Simulation summary

CCSD(T)//ωB97X-D3(BJ) run on the gas-phase ion-pair formation e⁻ + C5Me5H → C10H15⁺ (SMILES [CH2]C1=C(C)C(C)C(C)=C1C) + H⁻ + e⁻, parent molecule: pentamethylcyclopentadiene (remark: not checked against measurements) finished: thermodynamic threshold energy at 0 K = 9.66 eV
r2SCAN-D4//ωB97X-D3(BJ) run on gas-phase dissociative ionization e⁻ + SbCl2(NEt2) → SbCl2⁺ + NEt2 + 2 e⁻ (remark: not checked against measurements) finished: thermodynamic threshold energy at 0 K = 10.48 eV